First-principles data

gas-phase silyl group transfer between NbBr<sub>5</sub> and SiHCl<sub>3</sub> producing Nb(SiCl<sub>3</sub>)Br<sub>4</sub> and HBr was studied in transition-state theory with Eckart tunneling on ωB97M-V//ωB97X-D3(BJ) (remark: not checked against measurements), where its log10 of the reaction probability per collision (100 °C, high-pressure limit) equals -23.4, its log10 of the reaction probability per collision (200 °C, high-pressure limit) equals -19.8, its log10 of the reaction probability per collision (300 °C, high-pressure limit) equals -17.5 and its log10 of the reaction probability per collision (400 °C, high-pressure limit) equals -15.8. the gas-phase ligand-exchange reaction ScBr<sub>3</sub> + SiH<sub>2</sub>Cl<sub>2</sub> → ScHBr<sub>2</sub> + SiHBrCl<sub>2</sub> was studied in transition-state theory with Eckart tunneling on ωB97M-V//ωB97X-D3(BJ) (remark: not checked against measurements; in ωB97M-V at 300 °C it's limited by the products' separation, so only an upper bound), where its log10 of the reaction probability per collision (100 °C, high-pressure limit) equals -16.7, its log10 of the reaction probability per collision (200 °C, high-pressure limit) equals -12.9, its log10 of the reaction probability per collision (300 °C, high-pressure limit) equals -10.5 and its log10 of the reaction probability per collision (400 °C, high-pressure limit) equals -9.5. Within transition-state theory with Eckart tunneling on ωB97M-V//ωB97X-D3(BJ), the gas-phase addition MoO2Cl2 + SiH3N(CH3)2 → MoO(N(CH3)2)(SiH3O)Cl2 (remark: not checked against measurements; may be far slower at low pressure) is found to have a log10 of the reaction probability per collision (100 °C, high-pressure limit) of -9.5, a log10 of the reaction probability per collision (200 °C, high-pressure limit) of -9.0, a log10 of the reaction probability per collision (300 °C, high-pressure limit) of -8.7 and a log10 of the reaction probability per collision (400 °C, high-pressure limit) of -8.4. Within transition-state theory with Eckart tunneling on ωB97M-V//ωB97X-D3(BJ), the protonolysis reaction SnH<sub>3</sub>(CH<sub>3</sub>)(g) + H<sub>2</sub>(g) → SnH<sub>4</sub>(g) + CH<sub>4</sub>(g) (remark: this method missed its lab check on rates) is found to have a log10 of the reaction probability per collision (100 °C, high-pressure limit) of -40.9, a log10 of the reaction probability per collision (200 °C, high-pressure limit) of -34.2, a log10 of the reaction probability per collision (300 °C, high-pressure limit) of -29.0 and a log10 of the reaction probability per collision (400 °C, high-pressure limit) of -25.2. Within transition-state theory with Eckart tunneling on ωB97M-V//ωB97X-D3(BJ), the gas-phase ligand-exchange reaction Ti(CH<sub>3</sub>)Br<sub>3</sub> + Al(CH<sub>3</sub>)<sub>3</sub> → Ti(CH<sub>3</sub>)<sub>2</sub>Br<sub>2</sub> + Al(CH<sub>3</sub>)<sub>2</sub>Br (remark: not checked against measurements; a lower saddle may exist; overstated, as the saddle lies below the reactants) is found to have a log10 of the reaction probability per collision (100 °C, high-pressure limit) of -5.4, a log10 of the reaction probability per collision (200 °C, high-pressure limit) of -5.5, a log10 of the reaction probability per collision (300 °C, high-pressure limit) of -5.6 and a log10 of the reaction probability per collision (400 °C, high-pressure limit) of -5.6. Within transition-state theory with Eckart tunneling on ωB97M-V//ωB97X-D3(BJ), the gas-phase ligand-exchange reaction MoH(O)<sub>2</sub>F + SiH<sub>4</sub> → MoH<sub>2</sub>(O)<sub>2</sub> + SiH<sub>3</sub>F (remark: not checked against measurements) is found to have a log10 of the reaction probability per collision (100 °C, high-pressure limit) of -13.1, a log10 of the reaction probability per collision (200 °C, high-pressure limit) of -11.2, a log10 of the reaction probability per collision (300 °C, high-pressure limit) of -10.0 and a log10 of the reaction probability per collision (400 °C, high-pressure limit) of -9.1. Within transition-state theory with Eckart tunneling on ωB97M-V//ωB97X-D3(BJ), the gas-phase ligand-exchange reaction SiH(OCH<sub>3</sub>)<sub>3</sub> + AlH<sub>3</sub> → SiH<sub>2</sub>(OCH<sub>3</sub>)<sub>2</sub> + AlH<sub>2</sub>(CH<sub>3</sub>O) (remark: not checked against measurements; overstated, as the saddle lies below the reactants) is found to have a log10 of the reaction probability per collision (100 °C, high-pressure limit) of -0.4, a log10 of the reaction probability per collision (200 °C, high-pressure limit) of -1.2, a log10 of the reaction probability per collision (300 °C, high-pressure limit) of -1.8 and a log10 of the reaction probability per collision (400 °C, high-pressure limit) of -2.3. Within transition-state theory with Eckart tunneling on ωB97M-V//ωB97X-D3(BJ), the bimolecular gas-phase exchange RhCl3 + BBr3 → RhBrCl2 + BBr2Cl (remark: not checked against measurements; in ωB97M-V at 300 °C it's limited by collisions, so only an upper bound; a ground state's spin is unsure; a lower saddle may exist; overstated, as the saddle lies below the reactants) is found to have a log10 of the reaction probability per collision (100 °C, high-pressure limit) of 0.0, a log10 of the reaction probability per collision (200 °C, high-pressure limit) of 0.0, a log10 of the reaction probability per collision (300 °C, high-pressure limit) of 0.0 and a log10 of the reaction probability per collision (400 °C, high-pressure limit) of -0.1. Within transition-state theory with Eckart tunneling on ωB97M-V//ωB97X-D3(BJ), the gas-phase ligand exchange ZrCl4 + BBr3 → ZrBrCl3 + BBr2Cl (remark: not checked against measurements) is found to have a log10 of the reaction probability per collision (100 °C, high-pressure limit) of -6.3, a log10 of the reaction probability per collision (200 °C, high-pressure limit) of -6.1, a log10 of the reaction probability per collision (300 °C, high-pressure limit) of -6.0 and a log10 of the reaction probability per collision (400 °C, high-pressure limit) of -5.9. the gas-phase reaction Hf(CH3O)(MeCp)2(CH3) + cyclo[OSiH2OSiH2OSiH2] → Hf(OSiH2OSiH2OSiH2(cyclo[C(CH3)CHCHCHCH]))(CH3O)(MeCp)(CH3) (second reactant: a molecular model of a siloxane ring of three Si; surface modeled: silica) was studied in transition-state theory with Eckart tunneling on ωB97M-V//ωB97X-D3(BJ) (remark: not checked against measurements; a far lower saddle may exist), where its log10 of the reaction probability per collision (100 °C, high-pressure limit) equals -29.4, its log10 of the reaction probability per collision (200 °C, high-pressure limit) equals -24.6, its log10 of the reaction probability per collision (300 °C, high-pressure limit) equals -21.5 and its log10 of the reaction probability per collision (400 °C, high-pressure limit) equals -19.2. the gas-phase abstraction channel Ir(EtCp)(CO)2 + CH<sub>3</sub> → Ir(cyclo[C(CHCH<sub>3</sub>)CHCHCHCH])(CO)<sub>2</sub> + CH<sub>4</sub> was studied in transition-state theory with Eckart tunneling on ωB97M-V//ωB97X-D3(BJ) (remark: not checked against measurements), where its log10 of the reaction probability per collision (100 °C, high-pressure limit) equals -8.8, its log10 of the reaction probability per collision (200 °C, high-pressure limit) equals -8.0, its log10 of the reaction probability per collision (300 °C, high-pressure limit) equals -7.4 and its log10 of the reaction probability per collision (400 °C, high-pressure limit) equals -6.9. Within transition-state theory with Eckart tunneling on ωB97M-V//ωB97X-D3(BJ), the vapor-phase oxidative addition (OA) step IrH(PF<sub>3</sub>)<sub>3</sub> + H<sub>2</sub>O → IrH<sub>2</sub>(OH)(PF<sub>3</sub>)<sub>3</sub> (remark: this method missed its lab check on rates; may be far slower at low pressure) is found to have a log10 of the reaction probability per collision (100 °C, high-pressure limit) of -18.3, a log10 of the reaction probability per collision (200 °C, high-pressure limit) of -15.6, a log10 of the reaction probability per collision (300 °C, high-pressure limit) of -13.7 and a log10 of the reaction probability per collision (400 °C, high-pressure limit) of -12.3. the gas-phase oxidative addition Pt(CH2CHCH2)2 + SiH4 → PtH(CH2CHCH2)2(SiH3) was studied in transition-state theory with Eckart tunneling on ωB97M-V//ωB97X-D3(BJ) (remark: this method missed its lab check on rates; may be far slower at low pressure), where its log10 of the reaction probability per collision (100 °C, high-pressure limit) equals -8.5, its log10 of the reaction probability per collision (200 °C, high-pressure limit) equals -7.5, its log10 of the reaction probability per collision (300 °C, high-pressure limit) equals -6.8 and its log10 of the reaction probability per collision (400 °C, high-pressure limit) equals -6.3. Within transition-state theory with Eckart tunneling on ωB97M-V//ωB97X-D3(BJ), the gas-phase reaction Hf(MeCp)2(CH3)2 + SiH(NH2)3 → HfH(MeCp)2(CH3) + Si(CH3)(NH2)3 (second reactant: a molecular model of a hydride on nitride; surface modeled: silicon nitride) (remark: not checked against measurements) is found to have a log10 of the reaction probability per collision (100 °C, high-pressure limit) of -19.1, a log10 of the reaction probability per collision (200 °C, high-pressure limit) of -16.9, a log10 of the reaction probability per collision (300 °C, high-pressure limit) of -15.4 and a log10 of the reaction probability per collision (400 °C, high-pressure limit) of -14.4. Within transition-state theory with Eckart tunneling on ωB97M-V//ωB97X-D3(BJ), gas-phase AlH(CH<sub>3</sub>)<sub>2</sub> + HN(CH<sub>3</sub>)<sub>2</sub> ⟶ AlH(N(CH<sub>3</sub>)<sub>2</sub>)(CH<sub>3</sub>) + CH<sub>4</sub> (remark: this method missed its lab check on rates) is found to have a log10 of the reaction probability per collision (100 °C, high-pressure limit) of -6.9, a log10 of the reaction probability per collision (200 °C, high-pressure limit) of -6.7, a log10 of the reaction probability per collision (300 °C, high-pressure limit) of -6.4 and a log10 of the reaction probability per collision (400 °C, high-pressure limit) of -6.2. the vapor-phase oxidative addition (OA) step CoCl<sub>2</sub> + CH<sub>4</sub> → CoH(CH<sub>3</sub>)Cl<sub>2</sub> was studied in transition-state theory with Eckart tunneling on ωB97M-V//ωB97X-D3(BJ) (remark: this method missed its lab check on rates; needs a change of spin, so may be far slower; may be far slower at low pressure), where its log10 of the reaction probability per collision (100 °C, doublet path, high-pressure limit) equals -37.3, its log10 of the reaction probability per collision (200 °C, doublet path, high-pressure limit) equals -30.1, its log10 of the reaction probability per collision (300 °C, doublet path, high-pressure limit) equals -25.3 and its log10 of the reaction probability per collision (400 °C, doublet path, high-pressure limit) equals -21.9. the gas-phase ligand-exchange reaction TaF<sub>5</sub> + In(CH<sub>3</sub>)<sub>3</sub> → Ta(CH<sub>3</sub>)F<sub>4</sub> + In(CH<sub>3</sub>)<sub>2</sub>F was studied in transition-state theory with Eckart tunneling on ωB97M-V//ωB97X-D3(BJ) (remark: not checked against measurements; in ωB97M-V at 300 °C it's limited by the products' separation, so only an upper bound; overstated, as the saddle lies below the reactants), where its log10 of the reaction probability per collision (100 °C, high-pressure limit) equals -6.0, its log10 of the reaction probability per collision (200 °C, high-pressure limit) equals -4.6, its log10 of the reaction probability per collision (300 °C, high-pressure limit) equals -3.8 and its log10 of the reaction probability per collision (400 °C, high-pressure limit) equals -3.1. Within transition-state theory with Eckart tunneling on ωB97M-V//ωB97X-D3(BJ), the protonolysis reaction BH<sub>2</sub>CH<sub>3</sub>(g) + H<sub>2</sub>(g) → BH<sub>3</sub>(g) + CH<sub>4</sub>(g) (remark: this method missed its lab check on rates) is found to have a log10 of the reaction probability per collision (100 °C, high-pressure limit) of -14.2, a log10 of the reaction probability per collision (200 °C, high-pressure limit) of -12.1, a log10 of the reaction probability per collision (300 °C, high-pressure limit) of -10.8 and a log10 of the reaction probability per collision (400 °C, high-pressure limit) of -9.8. Within transition-state theory with Eckart tunneling on ωB97M-V//ωB97X-D3(BJ), the gas-phase ligand exchange PtH2(MeCp)(CH3) + BH3 → PtH3(MeCp) + BH2CH3 (remark: not checked against measurements) is found to have a log10 of the reaction probability per collision (100 °C, high-pressure limit) of -14.1, a log10 of the reaction probability per collision (200 °C, high-pressure limit) of -12.0, a log10 of the reaction probability per collision (300 °C, high-pressure limit) of -10.6 and a log10 of the reaction probability per collision (400 °C, high-pressure limit) of -9.7. the gas-phase ligand exchange MoO2(acac)2 + AlCl3 → MoO2(acac)Cl + Al(acac)Cl2 (acac: acetylacetonate) was studied in transition-state theory with Eckart tunneling on ωB97M-V//ωB97X-D3(BJ) (remark: not checked against measurements; in ωB97M-V at 300 °C it's limited by collisions, so only an upper bound; part of the path wasn't followed, so the barrier may be higher; overstated, as the saddle lies below the reactants), where its log10 of the reaction probability per collision (100 °C, high-pressure limit) equals 0.0, its log10 of the reaction probability per collision (200 °C, high-pressure limit) equals 0.0, its log10 of the reaction probability per collision (300 °C, high-pressure limit) equals 0.0 and its log10 of the reaction probability per collision (400 °C, high-pressure limit) equals -0.1. Within transition-state theory with Eckart tunneling on ωB97M-V//ωB97X-D3(BJ), the gas-phase ligand-exchange reaction MoO(CH<sub>3</sub>)<sub>3</sub>Cl + Al(CH<sub>3</sub>)<sub>3</sub> → MoO(CH<sub>3</sub>)<sub>4</sub> + Al(CH<sub>3</sub>)<sub>2</sub>Cl (remark: not checked against measurements; a lower saddle may exist; overstated, as the saddle lies below the reactants) is found to have a log10 of the reaction probability per collision (100 °C, high-pressure limit) of -3.3, a log10 of the reaction probability per collision (200 °C, high-pressure limit) of -3.9, a log10 of the reaction probability per collision (300 °C, high-pressure limit) of -4.2 and a log10 of the reaction probability per collision (400 °C, high-pressure limit) of -4.5. Within transition-state theory with Eckart tunneling on ωB97M-V//ωB97X-D3(BJ), the gas-phase abstraction VOCl3 + CH3 → VOCl2 + CH3Cl (remark: not checked against measurements) is found to have a log10 of the reaction probability per collision (100 °C, high-pressure limit) of -5.5, a log10 of the reaction probability per collision (200 °C, high-pressure limit) of -5.0, a log10 of the reaction probability per collision (300 °C, high-pressure limit) of -4.6 and a log10 of the reaction probability per collision (400 °C, high-pressure limit) of -4.4. Within transition-state theory with Eckart tunneling on ωB97M-V//ωB97X-D3(BJ), the protonolysis reaction AlH(CH<sub>3</sub>)Cl(g) + HCl(g) → AlHCl<sub>2</sub>(g) + CH<sub>4</sub>(g) (remark: this method missed its lab check on rates) is found to have a log10 of the reaction probability per collision (100 °C, high-pressure limit) of -5.7, a log10 of the reaction probability per collision (200 °C, high-pressure limit) of -5.4, a log10 of the reaction probability per collision (300 °C, high-pressure limit) of -5.1 and a log10 of the reaction probability per collision (400 °C, high-pressure limit) of -4.9. Within transition-state theory with Eckart tunneling on ωB97M-V//ωB97X-D3(BJ), the gas-phase protolysis ScCp2Cl + HCl → ScCpCl2 + CpH (remark: this method missed its lab check on rates) is found to have a log10 of the reaction probability per collision (100 °C, high-pressure limit) of -6.7, a log10 of the reaction probability per collision (200 °C, high-pressure limit) of -6.3, a log10 of the reaction probability per collision (300 °C, high-pressure limit) of -6.0 and a log10 of the reaction probability per collision (400 °C, high-pressure limit) of -5.7. the gas-phase ligand exchange BBr3 + Al(N(CH3)2)3 → BBr2N(CH3)2 + Al(N(CH3)2)2Br was studied in transition-state theory with Eckart tunneling on ωB97M-V//ωB97X-D3(BJ) (remark: not checked against measurements; in ωB97M-V at 300 °C it's limited by collisions, so only an upper bound; overstated, as the saddle lies below the reactants; the pair may be trapped as a complex), where its log10 of the reaction probability per collision (100 °C, high-pressure limit) equals 0.0, its log10 of the reaction probability per collision (200 °C, high-pressure limit) equals 0.0, its log10 of the reaction probability per collision (300 °C, high-pressure limit) equals 0.0 and its log10 of the reaction probability per collision (400 °C, high-pressure limit) equals 0.0. the gas-phase protolysis NbH3Cp2 + HI → NbH2Cp2I + H2 was studied in transition-state theory with Eckart tunneling on ωB97M-V//ωB97X-D3(BJ) (remark: this method missed its lab check on rates), where its log10 of the reaction probability per collision (100 °C, high-pressure limit) equals -9.1, its log10 of the reaction probability per collision (200 °C, high-pressure limit) equals -7.8, its log10 of the reaction probability per collision (300 °C, high-pressure limit) equals -6.9 and its log10 of the reaction probability per collision (400 °C, high-pressure limit) equals -6.3. Within transition-state theory with Eckart tunneling on ωB97M-V//ωB97X-D3(BJ), the gas-phase addition reaction of WO<sub>2</sub>Cl<sub>2</sub> with HCOOH giving WO(HCOO)(OH)Cl<sub>2</sub> (remark: not checked against measurements; part of the path wasn't followed, so the barrier may be higher; overstated, as the saddle lies below the reactants; may be far slower at low pressure) is found to have a log10 of the reaction probability per collision (100 °C, high-pressure limit) of -1.9, a log10 of the reaction probability per collision (200 °C, high-pressure limit) of -2.8, a log10 of the reaction probability per collision (300 °C, high-pressure limit) of -3.4 and a log10 of the reaction probability per collision (400 °C, high-pressure limit) of -3.7. Within transition-state theory with Eckart tunneling on ωB97M-V//ωB97X-D3(BJ), the gas-phase ligand-exchange reaction HfF<sub>4</sub> + BCl<sub>3</sub> → HfClF<sub>3</sub> + BCl<sub>2</sub>F (remark: not checked against measurements; overstated, as the saddle lies below the reactants) is found to have a log10 of the reaction probability per collision (100 °C, high-pressure limit) of -2.3, a log10 of the reaction probability per collision (200 °C, high-pressure limit) of -2.7, a log10 of the reaction probability per collision (300 °C, high-pressure limit) of -2.9 and a log10 of the reaction probability per collision (400 °C, high-pressure limit) of -3.1. the gas-phase protolysis YCp3 + CH3OH → Y(CH3O)Cp2 + CpH was studied in transition-state theory with Eckart tunneling on ωB97M-V//ωB97X-D3(BJ) (remark: this method missed its lab check on rates), where its log10 of the reaction probability per collision (100 °C, high-pressure limit) equals -5.6, its log10 of the reaction probability per collision (200 °C, high-pressure limit) equals -5.4, its log10 of the reaction probability per collision (300 °C, high-pressure limit) equals -5.2 and its log10 of the reaction probability per collision (400 °C, high-pressure limit) equals -5.1. Within transition-state theory with Eckart tunneling on ωB97M-V//ωB97X-D3(BJ), the protonolysis reaction BCl<sub>3</sub>(g) + CH<sub>3</sub>CH<sub>2</sub>OH(g) → BCl<sub>2</sub>OCH<sub>2</sub>CH<sub>3</sub>(g) + HCl(g) (remark: this method missed its lab check on rates) is found to have a log10 of the reaction probability per collision (100 °C, high-pressure limit) of -7.3, a log10 of the reaction probability per collision (200 °C, high-pressure limit) of -6.9, a log10 of the reaction probability per collision (300 °C, high-pressure limit) of -6.6 and a log10 of the reaction probability per collision (400 °C, high-pressure limit) of -6.3. the gas-phase protolysis Si(OCH3)4 + CH3CH2OH → Si(OCH2CH3)(OCH3)3 + CH3OH was studied in transition-state theory with Eckart tunneling on ωB97M-V//ωB97X-D3(BJ) (remark: this method missed its lab check on rates), where its log10 of the reaction probability per collision (100 °C, high-pressure limit) equals -18.2, its log10 of the reaction probability per collision (200 °C, high-pressure limit) equals -15.7, its log10 of the reaction probability per collision (300 °C, high-pressure limit) equals -14.1 and its log10 of the reaction probability per collision (400 °C, high-pressure limit) equals -12.9. Within transition-state theory with Eckart tunneling on ωB97M-V//ωB97X-D3(BJ), the vapor-phase conversion of AlCl3 and GeH3 into AlCl2 and GeH3Cl by an abstraction mechanism is found to have a log10 of the reaction probability per collision (100 °C, high-pressure limit) of -15.3, a log10 of the reaction probability per collision (200 °C, high-pressure limit) of -12.7, a log10 of the reaction probability per collision (300 °C, high-pressure limit) of -11.1 and a log10 of the reaction probability per collision (400 °C, high-pressure limit) of -9.9.